Calculated properties

hexagonal ordered Hf0.5Ti0.5N (space group #194), wavelength: 633, thickness: 10; DFT (r2SCAN); colour coordinate a* -10; b* color value (+ yellow, − blue) 28; C*_ab 30; planar-surface α_s 38 %; luminous transmittance in daylight (10 nm film) 43 %; spectral width of the hyperbolic region 0.00 eV
tetragonal CaN4 (space group #139), wavelength: 633, thickness: 10; DFT (r2SCAN); colour coordinate a* 2; b* color value (+ yellow, − blue) 11; C*_ab 11; planar-surface α_s 33 %; luminous transmittance in daylight (10 nm film) 87 %; spectral width of the hyperbolic region 1.12 eV
Ca9Pd (space group P63/mcm), wavelength: 633, thickness: 10; DFT (r2SCAN); colour coordinate a* -1; b* color value (+ yellow, − blue) 6; C*_ab 6; planar-surface α_s 26 %; luminous transmittance in daylight (10 nm film) 62 %; spectral width of the hyperbolic region 0.00 eV
Li4CuZnSi2 (space group P-4m2), wavelength: 633, thickness: 10; DFT (PBEsol); colour coordinate a* -9; b* color value (+ yellow, − blue) -14; C*_ab 17; planar-surface α_s 44 %; luminous transmittance in daylight (10 nm film) 46 %; spectral width of the hyperbolic region 0.00 eV